rev-vdW-DF2 run on InAs₇O₁₂ [P1] (remark: doubtful) finished: me* = 1.66 m_0
r2SCAN run on TaK₂Br₆ [Fm-3m], (001) biaxial strain, ε = -0.75% finished: V/N = 31.7 Å³ per atom
PBEsol run on sodium zinc arsenate [I-4] finished: static dielectric constant κ = 7.0
HLE17 run on Co₂WV₃Ge₃ [Amm2] finished: density of electronic states g(E) within roughly 0.2 eV on either side of the Fermi level = 0.902 states/eV per atom